Ag3AuCu2Sn2 [#38] by DFT-PBEsol -> θD^el 213.6 K
BaScAgS2Se [#63] by PET-OMAD-S (machine-learned potential) (remark: without LO-TO splitting) -> maximum zone-center phonon frequency (no LO-TO splitting) 294 1/cm